Calculated properties

HSE06 on r²SCAN geometries run on amorphous indium gallium oxide with an atomic In:Ga ratio of 1:5, Ga atom (with a share of the trapped electrons; neighbours O at 1.88, 1.91 and 1.93 Å; nearest metal In at 2.66 Å; 1.38 Å from the defect) at an O vacancy (charge 0; the missing O was bonded to 1 In and 2 Ga; nearest metals Ga at 1.4 Å, In at 2.0 Å, Ga at 2.7 Å, Ga at 2.9 Å and Ga at 3.3 Å) (remark: such values missed their lab check; a learned potential made the glass) finished: ⁷¹Ga NMR quadrupolar coupling parameter C_Q = -17.5 MHz, EFG tensor asymmetry = 0.54
HSE06 on r²SCAN geometries run on amorphous Ga2O3, Ga atom (bonded to 5 O; to 4 O without the defect; 3.83 Å from the defect) at interstitial H (charge -1; as a hydroxyl; nearest metals Ga at 2.4 Å, Ga at 2.5 Å, Ga at 2.7 Å, Ga at 2.7 Å and Ga at 2.8 Å) (remark: such values missed their lab check; a learned potential made the glass; metals trap two of the electrons) finished: ⁷¹Ga NMR quadrupolar coupling parameter C_Q = -19.5 MHz